Q: What does SCAN0 give for zinc blende MgSe (F4̄3m)?
A: The computed minimum vertical band gap is 4.656 eV.
When it is measured, the band gap is 4.05 eV (zinc blende, 300 K).